Computed values

ordered Hf0.5Zr0.5O2 (Pc, monoclinic), (Ta_Hf–F_O) defect complex, polar orthorhombic phase, Hf and Zr in alternate (001) planes, charge -2, on the O site with 2 Hf at 2.13 to 2.25 Å and 2 Zr at 2.13 to 2.26 Å, atom: Ta with 6 O at 2.02 to 2.60 Å and 1 Zr at 2.93 Å, part of the defect by HSE06 ΔSCF on r2SCAN geometries (remark: such values missed their lab check, which had only other elements; the frozen core may make Ta's shifts 10 to 20% too large) => ΔEB(Ta 4f) relative to Ta_Hf (q = +1) -3.99 eV
monoclinic hafnium(IV) oxide, (Ta_Hf–La_Hf) defect complex, charge 0, atom: Ta with 7 O at 1.93 to 2.24 Å, part of the defect by PBEsol ΔSCF on r2SCAN geometries (remark: such values missed their lab check, which had only other elements; the frozen core may make Ta's shifts 10 to 20% too large) => ΔEB(Ta 4f) relative to Ta_Hf (q = +1) -0.36 eV